DFT results

Formula & System & Theory & Remark & Result \\
\hline
the reaction Ti(HF)(NH)F2* → Ti(NH)F2* + HF* on N/Ti-terminated TiN(100) & - & harmonic transition-state theory on RPBE//rev-vdW-DF2 & freeing the products takes more than this barrier; no saddle, as the path falls straight to the products; a reactant or product has no intact minimum & log10(k$_1$/s⁻¹), forward step, T = 200 °C 13.0; log10(k$_1$/s⁻¹), forward step, T = 300 °C 13.1; log10(k$_1$/s⁻¹), forward step, T = 400 °C 13.1 \\
CH$_3$C(C)NCHCHN* → CH$_3$CC* + NCHCHN* on Al/Ni-terminated NiAl(110) & - & harmonic transition-state theory on optB88-vdW//rev-vdW-DF2 & the same calculation in rev-vdW-DF2 missed its lab check on barriers & log10(k$_1$/s⁻¹), forward step, T = 200 °C 3.1; log10(k$_1$/s⁻¹), forward step, T = 300 °C 4.9; log10(k$_1$/s⁻¹), forward step, T = 400 °C 6.1; base-10 logarithm of the per-site reverse rate constant in s⁻¹ at 300 °C and unit coverages 3.2 \\
step HCl* + O* → OH* + Cl* on the (110) facet of W & - & harmonic transition-state theory on RPBE//rev-vdW-DF2 & no saddle, as the path falls straight to the products & log10 of the site-normalized forward rate constant in s⁻¹ at unit coverages, 200 °C 12.2; log10 of the site-normalized forward rate constant in s⁻¹ at unit coverages, 300 °C 12.1; log10 of the site-normalized forward rate constant in s⁻¹ at unit coverages, 400 °C 12.0; base-10 logarithm of the per-site reverse rate constant in s⁻¹ at 300 °C and unit coverages 6.6 \\
the reaction IrO(Cp)* → IrO* + (Cp)* on Ir(111) & - & harmonic transition-state theory on r²SCAN+rVV10//rev-vdW-DF2 & the same calculation in rev-vdW-DF2 missed its lab check on barriers & log10(k$_1$/s⁻¹), forward step, T = 200 °C 7.5; log10(k$_1$/s⁻¹), forward step, T = 300 °C 8.4; log10(k$_1$/s⁻¹), forward step, T = 400 °C 9.1; base-10 logarithm of the per-site reverse rate constant in s⁻¹ at 300 °C and unit coverages 2.4 \\
the reaction BHOH* → BOH* + H* on Mo(111) & - & harmonic transition-state theory on RPBE//rev-vdW-DF2 & - & log10(k$_1$/s⁻¹), forward step, T = 200 °C 11.1; log10(k$_1$/s⁻¹), forward step, T = 300 °C 11.5; log10(k$_1$/s⁻¹), forward step, T = 400 °C 11.7; base-10 logarithm of the per-site reverse rate constant in s⁻¹ at 300 °C and unit coverages 10.0 \\
formation of cyclo[CCCHCHCH]* and H* from cyclo[CCHCHCHCH]* on the Si termination of PtSi(011) (lattice constants b < a < c) & - & harmonic transition-state theory on rev-vdW-DF2 & this method missed its lab check on barriers & log10(k$_1$/s⁻¹), forward step, T = 200 °C 0.5; log10(k$_1$/s⁻¹), forward step, T = 300 °C 2.7; log10(k$_1$/s⁻¹), forward step, T = 400 °C 4.2; base-10 logarithm of the per-site reverse rate constant in s⁻¹ at 300 °C and unit coverages 2.3 \\
reaction HCOOH* + Cl* → HCOO* + HCl* on the Rh(211) surface & - & harmonic transition-state theory on RPBE//rev-vdW-DF2 & freeing the products takes more than this barrier; a reactant or product has no intact minimum & log10 of the site-normalized forward rate constant in s⁻¹ at unit coverages, 200 °C 2.9; log10 of the site-normalized forward rate constant in s⁻¹ at unit coverages, 300 °C 4.6; log10 of the site-normalized forward rate constant in s⁻¹ at unit coverages, 400 °C 5.8 \\
Al(C$_2$H$_5$)Br$_2$(ads) → Al(C$_2$H$_5$)Br(ads) + Br(ads) on Al-terminated γ-TiAl(110) & - & harmonic transition-state theory on r²SCAN+rVV10//rev-vdW-DF2 & the same calculation in rev-vdW-DF2 missed its lab check on barriers; the slab's lower magnetic state isn't used & log10(k$_1$/s⁻¹), forward step, T = 200 °C 11.3; log10(k$_1$/s⁻¹), forward step, T = 300 °C 11.5; log10(k$_1$/s⁻¹), forward step, T = 400 °C 11.6; base-10 logarithm of the per-site reverse rate constant in s⁻¹ at 300 °C and unit coverages 11.9; log10 of the reaction probability per gas-surface collision at 300 °C 0.0 \\
surface reaction CH$_3$CH(CH$_3$)NCHCNC(CH$_2$)CH$_3$_ads → CH$_3$CH(CH$_3$)NCHC_ads + CH$_3$C(CH$_2$)N_ads on NiSi$_2$(111), Si termination & - & harmonic transition-state theory on optB88-vdW//rev-vdW-DF2 & the same calculation in rev-vdW-DF2 missed its lab check on barriers & log10(k$_1$/s⁻¹), forward step, T = 200 °C 3.0; log10(k$_1$/s⁻¹), forward step, T = 300 °C 4.7; log10(k$_1$/s⁻¹), forward step, T = 400 °C 6.0; base-10 logarithm of the per-site reverse rate constant in s⁻¹ at 300 °C and unit coverages 3.6 \\
Si$_2$H$_6$* dissociation into SiH$_3$SiH$_2$* and H* on the Si-terminated (112) surface of tetragonal MoSi$_2$ with 12.1 preadsorbed O atoms per nm² & periodic surface cell of 1.24 square nanometres & harmonic transition-state theory on r²SCAN+rVV10//rev-vdW-DF2 & the same calculation in rev-vdW-DF2 missed its lab check on clean surfaces' barriers; the surface itself rearranges; the layer has a lower arrangement that the search missed; may include a further rebuilding of the surface & log10(k$_1$/s⁻¹), forward step, T = 200 °C 1.4; log10(k$_1$/s⁻¹), forward step, T = 300 °C 3.4; log10(k$_1$/s⁻¹), forward step, T = 400 °C 4.8; base-10 logarithm of the per-site reverse rate constant in s⁻¹ at 300 °C and unit coverages 0.9 \\
the reaction NbF5* + SiI3* → NbF4* + SiFI3* on Si-terminated NbSi2(10-12) & - & harmonic transition-state theory on optB88-vdW//rev-vdW-DF2 & the same calculation in rev-vdW-DF2 missed its lab check on barriers; further bonds break past the saddle & log10 of the site-normalized forward rate constant in s⁻¹ at unit coverages, 200 °C 6.8; log10 of the site-normalized forward rate constant in s⁻¹ at unit coverages, 300 °C 7.7; log10 of the site-normalized forward rate constant in s⁻¹ at unit coverages, 400 °C 8.3; base-10 logarithm of the per-site reverse rate constant in s⁻¹ at 300 °C and unit coverages 8.6 \\
reaction Ni(iPr-dad)2* → Ni(iPr-dad)* + iPr-dad* on Ni-terminated δ-Ni2Si(100) (axes b < a < c) & iPr-dad: 1,4-diisopropyl-1,4-diazabutadiene & harmonic transition-state theory on rev-vdW-DF2 & this method missed its lab check on barriers & log10(k$_1$/s⁻¹), forward step, T = 200 °C 1.7; log10(k$_1$/s⁻¹), forward step, T = 300 °C 3.7; log10(k$_1$/s⁻¹), forward step, T = 400 °C 5.0; base-10 logarithm of the per-site reverse rate constant in s⁻¹ at 300 °C and unit coverages -17.1; log10 of the reaction probability per gas-surface collision at 300 °C 0.0 \\
H-transfer step from adsorbed HCN to the Ni(111) surface, HCN* → CN* + H* & - & harmonic transition-state theory on rev-vdW-DF2 & this method missed its lab check on barriers & log10(k$_1$/s⁻¹), forward step, T = 200 °C 3.8; log10(k$_1$/s⁻¹), forward step, T = 300 °C 5.6; log10(k$_1$/s⁻¹), forward step, T = 400 °C 6.9; base-10 logarithm of the per-site reverse rate constant in s⁻¹ at 300 °C and unit coverages 5.2; log10 of the reaction probability per gas-surface collision at 300 °C 0.0 \\
Ta(CH$_3$O)N* dissociation into Ta(CH$_3$O)* and N* on the N-terminated ε-TaN(10$\bar{1}$1) surface & - & harmonic transition-state theory on RPBE//rev-vdW-DF2 & the saddle has no imaginary mode on a rigid slab & log10(k$_1$/s⁻¹), forward step, T = 200 °C -0.7; log10(k$_1$/s⁻¹), forward step, T = 300 °C 1.6; log10(k$_1$/s⁻¹), forward step, T = 400 °C 3.3; base-10 logarithm of the per-site reverse rate constant in s⁻¹ at 300 °C and unit coverages 8.6 \\
reaction Al(CH3CH(CH2)CH3)2(dmap)* → Al(CH3CH(CH2)CH3)(dmap)* + CH3CH(CH2)CH3* on Al-terminated θ-CuAl2(001) & dmap: 1-dimethylamino-2-propoxide & harmonic transition-state theory on RPBE//rev-vdW-DF2 & the reactant is unbound in this method, so this means little & log10(k$_1$/s⁻¹), forward step, T = 200 °C 3.5; log10(k$_1$/s⁻¹), forward step, T = 300 °C 5.1; log10(k$_1$/s⁻¹), forward step, T = 400 °C 6.2 \\
surface reaction Al(CH$_3$CH(CH$_2$)CH$_3$)(Me-amd)(ads) → Al(Me-amd)(ads) + CH$_3$CH(CH$_2$)CH$_3$(ads) on RhAl(110) (Al/Rh termination) & Me-amd: N,N'-dimethylacetamidinate & harmonic transition-state theory on optB88-vdW//rev-vdW-DF2 & the same calculation in rev-vdW-DF2 missed its lab check on barriers & log10(k$_1$/s⁻¹), forward step, T = 200 °C 6.3; log10(k$_1$/s⁻¹), forward step, T = 300 °C 7.7; log10(k$_1$/s⁻¹), forward step, T = 400 °C 8.6; base-10 logarithm of the per-site reverse rate constant in s⁻¹ at 300 °C and unit coverages 8.1 \\
reaction Ru(PhEt)(chd)* + O* → Ru(cyclo[C(CHCH3)CHCHCHCHCH])(chd)* + OH* on Ru(0001) precovered with 5.0 O per nm² & 1.59 nm² cell, PhEt: ethylbenzene, chd: 1,3-cyclohexadiene & harmonic transition-state theory on optB88-vdW//rev-vdW-DF2 & the same calculation in rev-vdW-DF2 missed its lab check on clean surfaces' barriers; may be too fast, as any rise to the separated fragments isn't counted & log10 of the site-normalized forward rate constant in s⁻¹ at unit coverages, 200 °C -0.8; log10 of the site-normalized forward rate constant in s⁻¹ at unit coverages, 300 °C 1.8; log10 of the site-normalized forward rate constant in s⁻¹ at unit coverages, 400 °C 3.6 \\
reaction Ta(N(CH3)2)* → Ta(CH3NCH2)* + H* on Si-terminated TaSi2(10-12) & - & harmonic transition-state theory on r²SCAN+rVV10//rev-vdW-DF2 & the same calculation in rev-vdW-DF2 missed its lab check on barriers; the barrier may be too low, as DFT didn't follow the whole path & log10(k$_1$/s⁻¹), forward step, T = 200 °C 2.0; log10(k$_1$/s⁻¹), forward step, T = 300 °C 3.8; log10(k$_1$/s⁻¹), forward step, T = 400 °C 5.1; base-10 logarithm of the per-site reverse rate constant in s⁻¹ at 300 °C and unit coverages 4.8 \\
loss of one F atom from adsorbed Al(C$_2$H$_5$)$_3$F to the Al/Ir-terminated IrAl(110) surface, leaving Al(C$_2$H$_5$)$_3$* and F* & - & harmonic transition-state theory on optB88-vdW//rev-vdW-DF2 & the same calculation in rev-vdW-DF2 missed its lab check on barriers; a bond is so stretched that an adsorbate may be little more than its pieces & log10(k$_1$/s⁻¹), forward step, T = 200 °C -2.1; log10(k$_1$/s⁻¹), forward step, T = 300 °C 0.6; log10(k$_1$/s⁻¹), forward step, T = 400 °C 2.6; base-10 logarithm of the per-site reverse rate constant in s⁻¹ at 300 °C and unit coverages 2.0 \\
decomposition of surface-bound SiIOH to SiOH* and I* on Ru/Si-terminated CsCl-type RuSi (110) & - & harmonic transition-state theory on rev-vdW-DF2 & this method missed its lab check on barriers & log10(k$_1$/s⁻¹), forward step, T = 200 °C 11.6; log10(k$_1$/s⁻¹), forward step, T = 300 °C 11.7; log10(k$_1$/s⁻¹), forward step, T = 400 °C 11.8; base-10 logarithm of the per-site reverse rate constant in s⁻¹ at 300 °C and unit coverages 7.8 \\
reaction CH$_2$CHCO* + O* → CHCHCO* + OH* on the Co(0001) surface & - & harmonic transition-state theory on optB88-vdW//rev-vdW-DF2 & the same calculation in rev-vdW-DF2 missed its lab check on barriers & log10 of the site-normalized forward rate constant in s⁻¹ at unit coverages, 200 °C 2.2; log10 of the site-normalized forward rate constant in s⁻¹ at unit coverages, 300 °C 4.1; log10 of the site-normalized forward rate constant in s⁻¹ at unit coverages, 400 °C 5.5; base-10 logarithm of the per-site reverse rate constant in s⁻¹ at 300 °C and unit coverages 5.3 \\
the reaction SiFCH3* → SiCH3* + F* on Ni/Si-terminated NiSi(111) & - & harmonic transition-state theory on optB88-vdW//rev-vdW-DF2 & the same calculation in rev-vdW-DF2 missed its lab check on barriers & log10(k$_1$/s⁻¹), forward step, T = 200 °C 6.9; log10(k$_1$/s⁻¹), forward step, T = 300 °C 7.9; log10(k$_1$/s⁻¹), forward step, T = 400 °C 8.6; base-10 logarithm of the per-site reverse rate constant in s⁻¹ at 300 °C and unit coverages 1.5 \\
the reaction Al(CH3CH(CH2)CH3)2Br* → Al(CH3CH(CH2)CH3)Br* + CH3CH(CH2)CH3* on Al-terminated Al3Ti(110) & - & harmonic transition-state theory on r²SCAN+rVV10//rev-vdW-DF2 & the same calculation in rev-vdW-DF2 missed its lab check on barriers; no saddle, as the path falls straight to the products & log10(k$_1$/s⁻¹), forward step, T = 200 °C 13.0; log10(k$_1$/s⁻¹), forward step, T = 300 °C 13.1; log10(k$_1$/s⁻¹), forward step, T = 400 °C 13.1; base-10 logarithm of the per-site reverse rate constant in s⁻¹ at 300 °C and unit coverages 10.1; log10 of the reaction probability per gas-surface collision at 300 °C 0.0 \\
reaction AlCpI* → AlI* + (Cp)* on Al/Sc-terminated Al3Sc(111) & - & harmonic transition-state theory on optB88-vdW//rev-vdW-DF2 & the same calculation in rev-vdW-DF2 missed its lab check on barriers & log10(k$_1$/s⁻¹), forward step, T = 200 °C 9.8; log10(k$_1$/s⁻¹), forward step, T = 300 °C 10.1; log10(k$_1$/s⁻¹), forward step, T = 400 °C 10.4; base-10 logarithm of the per-site reverse rate constant in s⁻¹ at 300 °C and unit coverages 6.3 \\
surface reaction CHCHCHCCH_ads → CHCHCHC_ads + CH_ads on CoSi$_2$(111), Si termination & - & harmonic transition-state theory on optB88-vdW//rev-vdW-DF2 & the same calculation in rev-vdW-DF2 missed its lab check on barriers; the surface itself rearranges & log10(k$_1$/s⁻¹), forward step, T = 200 °C -8.0; log10(k$_1$/s⁻¹), forward step, T = 300 °C -4.3; log10(k$_1$/s⁻¹), forward step, T = 400 °C -1.7; base-10 logarithm of the per-site reverse rate constant in s⁻¹ at 300 °C and unit coverages 8.6 \\
Co(CH$_2$CHCH$_2$)(CO)* → Co(CO)* + CH$_2$CHCH$_2$* on Al/Co-terminated CoAl(110) & - & harmonic transition-state theory on optB88-vdW//rev-vdW-DF2 & the same calculation in rev-vdW-DF2 missed its lab check on barriers; a structure isn't fully relaxed & log10(k$_1$/s⁻¹), forward step, T = 200 °C 6.1; log10(k$_1$/s⁻¹), forward step, T = 300 °C 7.5; log10(k$_1$/s⁻¹), forward step, T = 400 °C 8.5; base-10 logarithm of the per-site reverse rate constant in s⁻¹ at 300 °C and unit coverages 7.1 \\
loss of one H atom from adsorbed AlH$_3$Cl to the surface, forming AlH$_2$Cl* and H*, on Al-terminated Al$_3$Ta(110) & - & harmonic transition-state theory on r²SCAN+rVV10//rev-vdW-DF2 & the same calculation in rev-vdW-DF2 missed its lab check on barriers & log10(k$_1$/s⁻¹), forward step, T = 200 °C 11.2; log10(k$_1$/s⁻¹), forward step, T = 300 °C 11.6; log10(k$_1$/s⁻¹), forward step, T = 400 °C 11.9; base-10 logarithm of the per-site reverse rate constant in s⁻¹ at 300 °C and unit coverages 12.0 \\
reaction CH2C* → CH2* + C* on Si-terminated TiSi(210) (axes b < c < a) & - & harmonic transition-state theory on r²SCAN+rVV10//rev-vdW-DF2 & the same calculation in rev-vdW-DF2 missed its lab check on barriers & log10(k$_1$/s⁻¹), forward step, T = 200 °C -6.9; log10(k$_1$/s⁻¹), forward step, T = 300 °C -3.5; log10(k$_1$/s⁻¹), forward step, T = 400 °C -1.0 \\
N loss from adsorbed MoN(CO) to give Mo(CO)* and N* on β-Mo$_2$N(001) with Mo/N termination & - & harmonic transition-state theory on optB88-vdW//rev-vdW-DF2 & the same calculation in rev-vdW-DF2 missed its lab check on barriers; the saddle has no imaginary mode on a rigid slab & log10(k$_1$/s⁻¹), forward step, T = 200 °C 5.2; log10(k$_1$/s⁻¹), forward step, T = 300 °C 6.5; log10(k$_1$/s⁻¹), forward step, T = 400 °C 7.4; base-10 logarithm of the per-site reverse rate constant in s⁻¹ at 300 °C and unit coverages 7.6 \\